Simulation summary

Within BEEF-vdW, the (11-20) surface of Ba2AuO2I [R-3m] (8.7 Å film) is found to have a conduction band minimum below the vacuum level of 2.27 eV.
A neutral manganese self-interstitial in SrB₂MnO₆ [R-3] (40-atom supercell) was studied in r2SCAN, where its theoretical largest gap near E_F equals 1.081 eV and its theoretical energy of the lowest unoccupied state relative to the highest occupied state equals 0.389 eV.
Within PBEsol, a phosphorus-on-tellurium substitution (site 1 of 2) in Sc₅BiTe₄ [C2/m] (1 out of 12) is found to have a ΔE_sub of -1.51 eV.
Sc4Pd2AgIn [C2/m] was studied in PBEsol, where its a-axis lattice constant equals 8.234 Å, its unit-cell parameter b equals 4.742 Å, its lattice parameter c equals 8.252 Å, its density equals 6.737 g/cm3, its average nearest-neighbor distance equals 2.858 Å and its mean interatomic distance between silver and its 8 nearest neighbouring atoms equals 2.870 Å.
Within r2SCAN, the (110) surface of Ti3Co5Al2 [P4/mmm] (8.2 Å film) (remark: doubtful) is found to have a work function Φ of 4.44 eV.
Mo₃WSeS₇ [Cm] was studied in MACE-MPA-0+D3(BJ) (machine-learned potential), where its formation energy referenced to the Imm2 phases of Mo₃WS₈ and Mo₃WSe₈ equals 0.874 meV atom⁻¹.
a (11-20)-oriented TiTa₂Ru₄Al surface [R-3m] (slab thickness = 6.5 Å) was studied in WC (remark: doubtful: it includes the strain energy of another functional's geometry), where its surface formation energy equals 2.85 J m-2.
A zirconium-on-hafnium substitution in HfMoN [P4/nmm] (Zr doping level: 25%) was studied in r2SCAN, where its a-axis lattice constant equals 3.185 Å, its lattice parameter c equals 7.820 Å, its ⟨d_NN⟩ (dopant site, 5-fold coordination) equals 2.267 Å and its change in cell volume per atom equals 0.596 %.
A copper-on-vanadium substitution in TiAl3-type VPt₃ (1 out of 8) was studied in PBEsol, where its density of states within about 0.4 eV of the Fermi energy equals 0.968 states/eV per atom.
Within r2SCAN, CoCuAu₄Sn₈ [P-1] is found to have a density of states within about 0.4 eV of the Fermi energy of 0.399 states/eV per atom and a formation energy referenced to the C2/m phases of CoAu₂Sn₄ and CuAu₂Sn₄ of -2.491 meV atom⁻¹.
Within r2SCAN+rVV10, Mg substituting for Pt (next to 3 Pt and 3 Te) in Pt2Te3 [C2/m] (1 in 12) is found to have an a-axis lattice constant of 7.003 Å, a unit-cell parameter b of 4.043 Å, a lattice parameter c of 17.31 Å, a ⟨d_NN⟩ (dopant site, 6-fold coordination) of 2.797 Å and a change in cell volume per atom of 1.051 %.
Within PBEsol, NbAsTe [C2/m] is found to have a density of states within about 0.4 eV of the Fermi energy of 0.650 states/eV per atom.
A neutral Ca interstitial in Sr4CaAl9 [R-3m] (28-atom cell) was studied in r2SCAN, where its largest displacement magnitude among host-lattice atoms equals 3.264 Å.
Within MS-B86bl, the (0001) surface of NiCu2 [P-3m1] (6.1 Å film) is found to have a surface formation energy of 1.52 J m-2.
Within r2SCAN, Mg3Y3PtPd2 [P-62m] is found to have a cell volume per atom of 21.6 Å^3/atom.
Zn2Al3GaSe4S4 [P222] was studied in MS1, where its hole eff. mass (directional harmonic avg.) equals 0.855 mₑ and its formation energy referenced to the P-42m phases of ZnGa₂Se₂S₂ and ZnAl₂Se₂S₂ equals -11.54 meV atom⁻¹.
Within PBEsol, the (100) surface of TaW4 [I4/m] (17.8 Å film) is found to have a work function Φ of 4.45 eV.
A sheet of AgSCO3F3 [R-3] (2 layers) was studied in rev-vdW-DF2, where its m_e* equals 0.82 mₑ.
A neutral germanium monovacancy (next to 2 Ge, 3 Si and 5 W) in W₄MoGe₅Si₅ [Cm] (30-atom supercell) was studied in PBEsol+DMFT, where its maximum dynamically screened moment of a d shell in the paramagnetic state equals 0.116 μ_B and its maximum equal-time d-shell moment equals 1.714 μ_B.
Within HSE06, a (101)-oriented Rh₅InAl₄ surface [P4/mmm] (slab thickness = 8.7 Å) (remark: doubtful: it includes the strain energy of another functional's geometry) is found to have a surface formation energy of 2.48 J m-2.
Within LDA, a germanium-on-tin substitution (12-fold site) in Y₂Sn₃Sb [I4₁/amd] (1 out of 12) is found to have a density of states within about 0.4 eV of the Fermi energy of 0.370 states/eV per atom.
Within PBEsol, Sr₂Zr₂Sb₂OF₂ [I4/mmm] is found to have a cell volume per atom of 20.9 Å^3/atom.
Ti₂InAl [P4/mmm] was studied in PBEsol, where its enthalpy of formation equals -0.32 eV per atom.
Zn₅Hg₃Se₄Te₄ [Cm] was studied in PET-OMAD-S+D3(BJ) (machine-learned potential), where its G_Hill equals 17.71 GPa, its Young's modulus E in the Hill approximation equals 46.99 GPa, its Γ-point frequency of the computational cell's topmost phonon branch equals 225.5 1/cm, its formation energy referenced to the P3m1 phases of Zn₂SeTe and Hg₂SeTe equals 12.21 meV atom⁻¹, its Poisson's ratio (Voigt–Reuss–Hill average) equals 0.327 and its isotropic aggregate V_P equals 3.151 km s⁻¹.